[PBEsol ΔSCF on HSE06+D3(BJ) geometries] amorphous SiO2 on single-layer MoS2, S atom (bonded to 3 Mo at 2.35 to 2.36 Å; 1.0 Å from the defect's centre; 1.8 Å into the monolayer MoS2 from the interface) at an S vacancy (charge +1; spin moment 1 μB; 1.5 Å into the monolayer MoS2 from the interface) in a stack (remark: atoms' shifts narrowly missed their lab check; one small model of the interface; includes a wider rearrangement of the stack; atoms move off their sites): initial-state part of the S 2p shift (relative to the mean line inside the monolayer MoS2 without the defect) = 0.29 eV, final-state (screening) part of the S 2p shift (relative to the mean line inside the monolayer MoS2 without the defect) = -0.16 eV